DFT results

## KNa2Cu3P2 (potassium sodium copper phosphide) (R-3m)
r²SCAN+rVV10 results
mass density: 3.67 g/cm^3
E_hull (compound itself excluded from the hull): -30 meV/atom
E_coh per atom: 3.25 eV/atom